Calculations on Pd₃Pt₅B₄ in Cm with r²SCAN+SOC yield an E_f of -0.28 eV atom⁻¹.
Calculations on HfPd2Mg in P63/mmc with DFT-LDA (remark: doubtful: it includes the strain energy of another functional's geometry) yield an E_f of -0.66 eV atom⁻¹.
Calculations on BaCa₂As₂ in P3̄m1 with DFT (PBEsol) yield an E_f of -1.18 eV atom⁻¹.
With vdW-DF2, we obtain for BSi₂Bi in I4̄2d an E_f of 0.36 eV atom⁻¹.
Calculations on Sc₃Pd₂Ni in P4/mmm with MACE-MPA-0 (machine-learned potential) yield an E_f of -0.77 eV atom⁻¹.
Calculations on Rb2ZrCl2Br4 in C2/m with LAK (remark: doubtful: it includes the strain energy of another functional's geometry) yield an E_f of -2.13 eV atom⁻¹.
With SCAN, we obtain for CsKC8N6 in Cm (remark: doubtful: it includes the strain energy of another functional's geometry) an E_f of 0.03 eV atom⁻¹.
Calculations on La2PtPdP2 in P-6m2 with HSE06 hybrid DFT yield an E_f of -1.56 eV atom⁻¹.
With rVV10, we obtain for digallium pentatelluride in C2/m an E_f of -0.21 eV atom⁻¹.
Calculations on CoV₂S₆ in C2/m with DFT-LDA (remark: doubtful: it includes the strain energy of another functional's geometry) yield an E_f of -0.90 eV atom⁻¹.
Calculations on BaSrNb₂O₆ in Fm3̄m with DFT-LDA yield an E_f of -3.21 eV atom⁻¹.
Calculations on Au₂Ag₂Al in I4/mmm with PET-MAD-S 1.6 (machine-learned potential) yield an E_f of -0.19 eV atom⁻¹.
Calculations on ZnYPd₂ in P4/mmm with PET-OMat-S (machine-learned potential) yield an E_f of -0.70 eV atom⁻¹.
Calculations on Al₄Te₂SeS in R3m with N12 (remark: doubtful: it includes the strain energy of another functional's geometry) yield an E_f of -0.36 eV atom⁻¹.
Calculations on MgPbCdSnTe₄ in P2/m with PET-MAD-S 1.6 (machine-learned potential) yield an E_f of -0.54 eV atom⁻¹.
With DFT (PBEsol), we obtain for ordered PbSi₁.₅Ge₁.₅ in Cm an E_f of 0.26 eV atom⁻¹.
With optB86b-vdW, we obtain for Ir₂CdGa in P4/mmm an E_f of -0.13 eV atom⁻¹.
With rVV10, we obtain for Nb₃VNi₈ in Immm (remark: doubtful: it includes the strain energy of another functional's geometry) an E_f of -0.23 eV atom⁻¹.
Calculations on InGe₂NbO₈ in I4̄m2 with r2SCAN meta-GGA yield an E_f of -2.07 eV atom⁻¹.
Calculations on Zr6PtAg in Pm-3 with r2SCAN meta-GGA yield an E_f of -0.31 eV atom⁻¹.
With PET-OMat-S (machine-learned potential), we obtain for Ir₃PtGa₄ in P4/mmm an E_f of -0.40 eV atom⁻¹.
With DFT-LDA, we obtain for tungsten mononitride in Fm3̄m an E_f of -0.14 eV atom⁻¹. As measured, WN (δ, WC-type, P-6m2) has a formation enthalpy of -24.5 kJ/mol (298 K).
With DFT-LDA, we obtain for Ga₅P₂AsSb₂ in I4̄m2 an E_f of -0.22 eV atom⁻¹.
Calculations on Ba₂N₂Cl in C2/c with DFT (PBEsol) yield an E_f of -1.35 eV atom⁻¹.
With rVV10, we obtain for GaPSe₄ in P4̄2c an E_f of -0.21 eV atom⁻¹.
With DFT-LDA, we obtain for TlAlCl₂F₄ in C2/m (remark: doubtful: it includes the strain energy of another functional's geometry) an E_f of -2.33 eV atom⁻¹.
With PET-OMat-S+D3(BJ) (machine-learned potential), we obtain for ordered In₀.₇₅Al₀.₂₅Sb in P4̄3m an E_f of -0.03 eV atom⁻¹.
Calculations on Zr2MgIn in Cmmm with MS0 yield an E_f of -0.24 eV atom⁻¹.
Calculations on Zn2In in Cmcm with DFT-LDA yield an E_f of 0.12 eV atom⁻¹.
With DFT-LDA, we obtain for BaAg₃Si in R3m an E_f of -0.19 eV atom⁻¹.
Calculations on BaTiN₂ in I4̄2d with PET-MAD-S 1.6 (machine-learned potential) yield an E_f of -1.50 eV atom⁻¹.
Calculations on CsRbH₂I₄ in I422 with WC yield an E_f of -1.09 eV atom⁻¹.